Within r2SCAN+rVV10, a self-trapped electron in Mg3CdTe4 in P-4m2 (remark: no self-trapped carrier was found) is found to have a trapping energy of 0.00 eV.